Simulation summary

Calculations on Ag2HgSiS4 [Pmn21, orthorhombic] with HSE06 hybrid DFT yield a formation energy of -0.43 eV/atom.